DFT results

We ran r2SCAN+rVV10 on the etch step (*O)2SiF2 + HF(g) + H2O(g) → (*O)SiF3 + *OH + H2O(g) (HF breaking the Si-O back bond, with H2O as the proton's relay) on OH-covered amorphous SiO₂ (4.1 nm⁻²) (site with one Si atom initially bonded to two F (1.58, 1.58 Å) and two O (1.59, 1.61 Å), 1.45 nm² surface cell) (remark: not checked against measurements; one patch of a glass that a learned potential made; one site of one small amorphous model; the reference surface relaxed to a lower form; the surface is metastable, as it has a lower form) and found that its combined adsorption energy of the two reactant molecules before reaction (negative = exothermic) is -1.29 eV, its ΔEr from isolated reactants to desorbed products is -0.37 eV, its reaction energy from the separated reactants to the separated products, at the best site found is -0.53 eV and its reaction energy before product desorption, relative to the separated reactants is -1.13 eV.
We ran HSE06 on r2SCAN geometries on an O atom (of a hydroxyl; neighbours Zn at 2.12 Å (which has 4 O), In at 2.22 Å (6 O), In at 2.23 Å (5 O); H at 0.975 Å; 0.97 Å from the defect) at interstitial H (charge +1; as a hydroxyl; nearest metals In at 2.5 Å, Zn at 2.6 Å, In at 2.8 Å, In at 2.8 Å and Zn at 2.8 Å) in amorphous In-Ga-Zn oxide (In:Ga:Zn = 3:1:1) (remark: such values missed their lab check; a learned potential made the glass; includes a lasting rearrangement of the glass) and found that its ¹⁷O NMR quadrupolar coupling parameter C_Q is -5.95 MHz and its quadrupolar asymmetry is 0.23.